Simulation summary

Q: What does DFT (r2SCAN) give for Ti at the Σ7 twist grain boundary on the (111) plane of fcc Cu (area per solute atom of 1.16 nm²) (remark: this method missed its lab check)?
A: The ΔE<sub>seg</sub> for the most stable segregation site, bulk Cu substitutional reference (negative = attractive) is -0.22 eV.